Crystal & Space group & Functional & Result \\
\hline
PtSiSb & P21/c & r2SCAN & average QTAIM charge of Pt -1.27 e; average QTAIM charge of Si 0.91 e; average QTAIM charge of Sb 0.37 e \\
InTl$_{3}$S$_{3}$ & P2$_{1}$/m, no. 11 & r2SCAN+rVV10 & average QTAIM charge of Tl 0.52 e; average QTAIM charge of In 1.43 e; average QTAIM charge of S -1.00 e \\
Ga$_{2}$PbS$_{4}$ & Fddd, no. 70 & r2SCAN & average QTAIM charge of Pb 1.20 e; average QTAIM charge of Ga 1.32 e; average QTAIM charge of S -0.96 e \\
NbZr$_{2}$Ge$_{6}$ & C222, no. 21 & r2SCAN & average QTAIM charge of Zr 1.40 e; average QTAIM charge of Nb 0.94 e; average QTAIM charge of Ge -0.62 e \\
TaYbF$_{7}$ & P2$_{1}$/m, no. 11 & r2SCAN & average QTAIM charge of Yb 1.89 e; average QTAIM charge of Ta 3.21 e; average QTAIM charge of F -0.73 e \\
Nb$_{10}$Si$_{3}$B$_{3}$ & Fmm2, no. 42 & r2SCAN & average QTAIM charge of Nb 0.83 e; average QTAIM charge of Si -1.38 e; average QTAIM charge of B -1.39 e \\
C$_{10}$H$_{4}$Cl$_{6}$N$_{2}$ & C2/c, no. 15 & r2SCAN+rVV10 & average QTAIM charge of C 0.31 e; average QTAIM charge of H 0.12 e; average QTAIM charge of N -1.27 e; average QTAIM charge of Cl -0.17 e \\
C$_{20}$H$_{22}$Br$_{2}$N$_{2}$O$_{2}$ & P-1, no. 2 & r2SCAN+rVV10 & average QTAIM charge of C 0.11 e; average QTAIM charge of H 0.20 e; average QTAIM charge of O -1.23 e; average QTAIM charge of N -1.34 e; average QTAIM charge of Br -0.74 e \\
C$_{14}$H$_{17}$N$_{3}$O$_{4}$ & P-1, no. 2 & r2SCAN+rVV10 & average QTAIM charge of C 0.46 e; average QTAIM charge of H 0.14 e; average QTAIM charge of O -1.21 e; average QTAIM charge of N -1.34 e \\
Sr2PtAg2 & Cmcm & r2SCAN & average QTAIM charge of Sr 1.36 e; average QTAIM charge of Pt -1.40 e; average QTAIM charge of Ag -0.66 e \\
Sr2Ir3O8 & C2/m & r2SCAN & average QTAIM charge of Sr 1.66 e; average QTAIM charge of Ir 1.71 e; average QTAIM charge of O -1.05 e \\
Ag6ZnF8 & R-3 & r2SCAN & average QTAIM charge of Ag 0.75 e; average QTAIM charge of Zn 1.50 e; average QTAIM charge of F -0.75 e \\
Sn$_{2}$Ni$_{3}$Y & P-62m, no. 189 & r2SCAN & average QTAIM charge of Y 1.74 e; average QTAIM charge of Ni -0.53 e; average QTAIM charge of Sn -0.08 e \\
MnCo$_{3}$La$_{4}$O$_{12}$ & P-1, no. 2 & r2SCAN+U & average QTAIM charge of La 2.16 e; average QTAIM charge of Co 1.51 e; average QTAIM charge of Mn 1.97 e; average QTAIM charge of O -1.26 e \\
NbRh & P2/m & r2SCAN & average QTAIM charge of Nb 1.05 e; average QTAIM charge of Rh -1.05 e \\
Al$_{2}$Pd$_{4}$ScY & P-6m2, no. 187 & r2SCAN & average QTAIM charge of Y 1.77 e; average QTAIM charge of Sc 1.66 e; average QTAIM charge of Pd -1.62 e; average QTAIM charge of Al 1.52 e \\
Ga$_{3}$RuNi$_{2}$Sc$_{3}$ & P-62m, no. 189 & r2SCAN & average QTAIM charge of Sc 1.53 e; average QTAIM charge of Ni -1.19 e; average QTAIM charge of Ru -1.09 e; average QTAIM charge of Ga -0.37 e \\
Pd$_{2}$MgCa$_{2}$ & C2/c, no. 15 & r2SCAN & average QTAIM charge of Ca 1.33 e; average QTAIM charge of Mg 1.15 e; average QTAIM charge of Pd -1.91 e \\
Au$_{4}$Ag$_{4}$Ge & I4/mmm, no. 139 & r2SCAN & average QTAIM charge of Ag 0.17 e; average QTAIM charge of Au -0.23 e; average QTAIM charge of Ge 0.23 e \\
Pt$_{14}$TiMg & P4/mmm, no. 123 & r2SCAN & average QTAIM charge of Mg 1.66 e; average QTAIM charge of Ti 1.71 e; average QTAIM charge of Pt -0.24 e \\
Zn$_{3}$NiCa$_{3}$ & C2/m, no. 12 & r2SCAN & average QTAIM charge of Ca 1.31 e; average QTAIM charge of Ni -1.02 e; average QTAIM charge of Zn -0.97 e \\
ZnNi$_{4}$Ca$_{2}$Sb$_{3}$ & P-4m2, no. 115 & r2SCAN & average QTAIM charge of Ca 1.41 e; average QTAIM charge of Ni -0.42 e; average QTAIM charge of Zn 0.08 e; average QTAIM charge of Sb -0.41 e \\
Sn$_{2}$Co$_{3}$ & R-3m, no. 166 & r2SCAN & average QTAIM charge of Co -0.12 e; average QTAIM charge of Sn 0.18 e \\
C$_{8}$H$_{12}$N$_{2}$O$_{3}$ & P2$_{1}$, no. 4 & r2SCAN+rVV10 & average QTAIM charge of C 0.59 e; average QTAIM charge of H 0.13 e; average QTAIM charge of O -1.24 e; average QTAIM charge of N -1.30 e \\